Calculated properties

monoclinic ordered Cd0.75Zn0.25S0.75Se0.25 (Pm), Ag-on-Zn substitution (Ag_{Zn}), 1/4 substitution
functional: LDA
remark: doubtful
total magnetic moment per cell: 0.000 Bohr magnetons
largest local spin magnetic moment μ_spin: 0.000 Bohr magnetons

ZrSnO4 (P-3m1), P substituting for O (next to 3 Sn), 1 in 16
functional: PBEsol
total magnetic moment per cell: 1 Bohr magnetons
largest local spin magnetic moment μ_spin: 0.234 Bohr magnetons

monoclinic H4FeO2Cl2 (C2/m), neutral O-site vacancy (V_{O}), supercell size: 36 atoms
functional: LDA
total magnetic moment per cell: 16 Bohr magnetons
largest local spin magnetic moment μ_spin: 3.458 Bohr magnetons

Cu2ZnSnS4 (I-4), V substituting for Sn, 1 in 4
functional: r²SCAN
total magnetic moment per cell: 1.002 Bohr magnetons
largest local spin magnetic moment μ_spin: 1.492 Bohr magnetons

Cu2FeSnS4 (Fmm2), Sb substituting for Sn, 1 in 4
functional: r²SCAN
remark: doubtful
total magnetic moment per cell: 0.223 Bohr magnetons
largest local spin magnetic moment μ_spin: 3.267 Bohr magnetons

KMgP (Cmme), Ca substituting for K, under -4.5% of biaxial strain in the (110) plane (on the ordered crystal's own axes), 1 in 8
functional: HSE06
remark: doubtful
total magnetic moment per cell: 0.000 Bohr magnetons
largest local spin magnetic moment μ_spin: 0.000 Bohr magnetons

rhombohedral KRbSn2O3 (R-3m), neutral Sn-site vacancy (V_{Sn}), supercell size: 28 atoms
functional: LDA
remark: doubtful
total magnetic moment per cell: 0.021 Bohr magnetons

CsCl-type ScRh, neutral Rh antisite on the Sc site (Rh_{Sc}), supercell size: 32 atoms
functional: LDA (VWN)
remark: doubtful
total magnetic moment per cell: 0.004 Bohr magnetons

MgZnSe2 (P3m1), neutral Mg vacancy, 36-atom cell
functional: PBE
remark: doubtful: the moment doesn't fit the electron count, so bands are partly filled on this k-mesh
total magnetic moment per cell: 0.561 Bohr magnetons
largest local spin magnetic moment μ_spin: 0.116 Bohr magnetons

demicheleite-(Cl) (bismuth thiochloride), P-on-S substitution (P_{S}), 12.5% P doping
functional: PBE+D3(BJ)
remark: doubtful
total magnetic moment per cell: 0.122 Bohr magnetons
largest local spin magnetic moment μ_spin: 0.040 Bohr magnetons

trigonal ordered InTe0.25Se0.5S0.25 (P3m1), N-on-S substitution (N_{S}), 1/4 substitution
functional: PBE+D3(BJ)
remark: doubtful: the moment doesn't fit the electron count, so bands are partly filled on this k-mesh
total magnetic moment per cell: 0.872 Bohr magnetons
largest local spin magnetic moment μ_spin: 0.085 Bohr magnetons

cubic boron monoarsenide (F-43m), neutral interstitial As (As_{i}), supercell size: 54 atoms
functional: LDA
remark: doubtful
total magnetic moment per cell: 0.006 Bohr magnetons
largest local spin magnetic moment μ_spin: 0.001 Bohr magnetons

Mg2CdZnS4 (I-42m), Cu substituting for Zn, under +1.2% of biaxial strain in the (001) plane, 1 in 4
functional: PBE
total magnetic moment per cell: 0.999 Bohr magnetons
largest local spin magnetic moment μ_spin: 0.375 Bohr magnetons

trigonal HfSn3S2Se6 (P3m1), I-on-Se substitution (I_{Se}) (site 3 of 6), 1/18 substitution
functional: vdW-DF-C09
remark: doubtful
total magnetic moment per cell: 0.462 Bohr magnetons
largest local spin magnetic moment μ_spin: 0.095 Bohr magnetons

orthorhombic ScCdInO4 (Imma), neutral Cd-site vacancy (V_{Cd}), supercell size: 28 atoms
functional: PBE
total magnetic moment per cell: 1.999 Bohr magnetons
largest local spin magnetic moment μ_spin: 0.380 Bohr magnetons

triclinic Hf2TiVO8 (P1), neutral vanadium antisite on the Hf site (site 2 of 2), supercell size: 36 atoms
functional: PBE+U
total magnetic moment per cell: 4 Bohr magnetons
largest local spin magnetic moment μ_spin: 1.058 Bohr magnetons

tetragonal TiTaCo3Al3 (P-4m2), neutral Ti antisite on the Ta site (Ti_{Ta}), supercell size: 32 atoms
functional: LDA
remark: doubtful
total magnetic moment per cell: 0.030 Bohr magnetons

orthorhombic NaMgVO4 (Cmcm), neutral vanadium antisite on the Mg site, supercell size: 28 atoms
functional: PBEsol
total magnetic moment per cell: 3 Bohr magnetons

CuAu-ordered Al0.5Ga0.5N (P-4m2), Zn-on-Al substitution (Zn_{Al}), 1/8 substitution
functional: PBEsol
remark: doubtful
total magnetic moment per cell: 0.339 Bohr magnetons
largest local spin magnetic moment μ_spin: 0.038 Bohr magnetons

trigonal ordered Mg0.5Cd0.25Zn0.25O (P3m1), neutral Cd-site vacancy (V_{Cd}), supercell size: 32 atoms
functional: LDA
remark: doubtful: the moment doesn't fit the electron count, so bands are partly filled on this k-mesh
total magnetic moment per cell: 1.75 Bohr magnetons
largest local spin magnetic moment μ_spin: 0.364 Bohr magnetons

hexagonal plumbous bromide (P63mc), neutral Br antisite on the Pb site (Br_{Pb}), supercell size: 24 atoms
functional: LDA
total magnetic moment per cell: 2.998 Bohr magnetons
largest local spin magnetic moment μ_spin: 0.826 Bohr magnetons

ZrSiC2 (P3m1), neutral C vacancy (site 3 of 6), 36-atom cell
functional: r2SCAN+rVV10
remark: doubtful: the moment doesn't fit the electron count, so bands are partly filled on this k-mesh
total magnetic moment per cell: 1.625 Bohr magnetons
largest local spin magnetic moment μ_spin: 0.141 Bohr magnetons

rhombohedral LiAgTa2O6 (R3), neutral Ta-site vacancy (V_{Ta}) (site 2 of 2), supercell size: 40 atoms
functional: PBEsol
total magnetic moment per cell: 1 Bohr magnetons
largest local spin magnetic moment μ_spin: 0.288 Bohr magnetons

AgCuS (Cmcm), neutral S-on-Ag antisite, 24-atom cell
functional: PBEsol
remark: doubtful
total magnetic moment per cell: 0.014 Bohr magnetons
largest local spin magnetic moment μ_spin: 0.002 Bohr magnetons